Calculated properties

Crystal	Symmetry	Method	Remark	Formation energy from the elements [eV atom⁻¹]
CaZnGa3	I-4m2, tetragonal	HSE06	-	-0.40
Sc4RhIn	P4/mmm, tetragonal	r²SCAN+D3(BJ)	-	-0.56
Zr2Ir3In2	R-3m, rhombohedral	SevenNet-l3i5 (machine-learned potential)	-	-0.60
A15 Ti3Au	-	MS-PBEl	-	-0.46
BaRuCuGe2	I-4m2	LDA	-	-0.36
Sn2SbAs5	Fmm2, orthorhombic	PBEsol	-	-0.02
Ba3Lu2O7	I4/mmm, tetragonal	LDA	doubtful: it includes the strain energy of another functional's geometry	-3.13
MgGeS2	R-3m, rhombohedral	PET-OMat-S (machine-learned potential)	-	-0.78
LiZn2GaCd	I-4m2, tetragonal	PET-MAD-S 1.6 (machine-learned potential)	-	-0.01
RbKNaSb	F-43m, cubic	RPA@r²SCAN	doubtful: it includes the strain energy of another functional's geometry	-0.53
Ta3VRh4	I4/mmm, tetragonal	LDA	doubtful: it includes the strain energy of another functional's geometry	-0.43
YNbS4	P2/c, monoclinic	optB88-vdW	doubtful: it includes the strain energy of another functional's geometry	-1.57